Task: estimate the r2SCAN+rVV10 result for Pr2C2S (C2/m) (remark: 4f moments left out).
Answer: magnetic moment 0.00 Bohr magnetons per atom